Formula & Space group & Case & Functional & Remark & Result \\
\hline
Ga3Al2P4Sb & Imm2 & +4.5% biaxial strain in the (001) plane & OFR2 & - & m$_h$* (harmonic average over directions) 0.244 m₀ \\
stannite Cu$_2$CdSnTe$_4$ & - & uniaxial strain ∥ [110]: +3%, transverse dimensions constant & r2SCAN & doubtful: the gap is so narrow that the bands may be crossed or inverted & calculated minimum direct band gap 0.019 eV \\
Sr$_4$Ca$_2$SnGeSe$_8$ & C2/m & +1.2% shear deformation between [001] and [010] & r2SCAN & - & mean NN distance 2.999 Å; distance from tin to the closest atom in its first coordination shell 3.011 Å; longest Sn bond length in the first coordination shell 3.047 Å \\
lead zinc sulfide Pb$_3$Zn$_2$S$_5$ & I4/mmm & - & TASK & doubtful & average electron effective mass 0.28 m₀ \\
intermetallic Y$_3$Ir & Cmcm & under an applied pressure of 6 GPa & PBEsol & - & V/N 23.7 Å³/atom \\
Ba2OsAs2 & I4/mmm & - & MACE-MPA-0 (machine-learned potential) & - & formation energy -0.30 eV atom⁻¹ \\
RbZnInCl6 & P312 & - & r2SCAN & - & calculated minimum direct band gap 4.375 eV \\
CuF3 & C2/m & +1.5% shear strain between [010] and [001] & HSE06+D3(BJ) & doubtful: the result may have an error that comes from the set-up or the analysis & median optical transition energy 5.819 eV \\
rubidium lithium molybdenum oxide RbLiMoO$_4$ & P6$_3$ & - & HSE06 & - & V/N 18.5 Å³/atom \\
delafossite CuInO2 & R-3m & +2.25% shear strain between [0001] and [11-20] & vdW-DF-cx & - & average electron effective mass 0.49 m₀ \\
C9H8BrNS & P-1 & at 0.5 GPa & PET-OMat-S+D3(BJ) (machine-learned potential) & doubtful: the cells may differ in a second way, such as a distortion that only some of them made, so their differences needn't come from the stated change & V/N 10.4 Å³/atom \\
Au$_2$PSe & R$\bar{3}$m & - & HSE12s & - & V/N 18.5 Å³/atom \\